Calculated properties

According to HSE03, the (0001) surface of low quartz (silica) (7.4 Å slab) has an electron affinity of 4.66 eV. In experiments on SiO2 (phase not stated), the electron affinity is 0.9 eV. At the GGA-PBE level, the germanium diselenide (100) surface (#43) (6.9 Å slab) shows an electron affinity of 4.22 eV. According to r2SCAN+D3(BJ), a two-dimensional (2D) nanosheet of Sb₂Se₂Te (#160) (2-layer slab) (remark: doubtful) has an electron affinity of 5.12 eV. At the GGA-PBEsol level, the (100) surface of matlockite (PbFCl) (P4/nmm) (8.1 Å film) shows an electron affinity of 2.96 eV. At the r²SCAN level, a sheet of ZrSn2SeS5 (remark: doubtful) shows an electron affinity of 5.57 eV. According to LDA, the InGaAs₂ (010) surface (#8) (8.4 Å slab) has an electron affinity of 4.17 eV. According to GGA-PBEsol, the TaNbO₅ (010) surface (#8) (3.9 Å slab) has an electron affinity of 3.94 eV. At the GGA-PBE level, the (001) surface of HfNF (P-1) (5.3 Å film) shows an electron affinity of 2.90 eV. At the optB88-vdW level, the Ge₃Si (112̄0) surface (#156) (8.0 Å thick hydrogen-passivated film) shows an electron affinity of 3.53 eV. At the HSE level, the zinc-blende indium antimonide (110) surface (#216) (9.2 Å slab) shows an electron affinity of 3.58 eV. Measurements on it find an electron affinity of 4.59 eV (single crystal, (110) face, photoelectric threshold minus gap). At the GGA-PBEsol level, the zinc-blende gallium arsenide (110) surface (#216) (12.2 Å slab) shows an electron affinity of 3.98 eV. When it is measured, the electron affinity is 4.07 eV (single crystal, (110) face, photoelectric threshold minus gap). According to HSE06@PBE, the CaHfO₂F₂ (112̄0) surface (#160) (5.5 Å slab) has an electron affinity of 2.24 eV. According to r2SCAN+D3(BJ)-ATM, the lanthanum yttrium oxide (101̄0) surface (#155) (3.5 Å slab) has an electron affinity of 1.45 eV. At the HSE06@PBE level, the magnesium oxide (110) surface (#216) (6.5 Å slab) shows an electron affinity of 2.51 eV. Experiment gives MgO (Fm-3m) an electron affinity of 1 eV. At the r²SCAN level, the SiGe (101̄0) surface (#166) (3.4 Å thick hydrogen-passivated film) shows an electron affinity of 2.88 eV. At the HSE06@PBE level, a two-dimensional (2D) nanosheet of Ga₂TeSe (remark: doubtful) shows an electron affinity of 4.11 eV.